DFT results

[r²SCAN] alpha-quartz SiO2 [P3221], S on O's site next to a vacancy of O, net spin 0 μB at charge 0 and 1 μB at charge -1 (remark: the same atoms are lower as another defect; such energies were too low in their lab check): Franck-Condon photoionization energy for electron release from charge -1 = 1.75 eV, classical (Franck-Condon) emission energy for radiative hole capture at charge -1 = 4.85 eV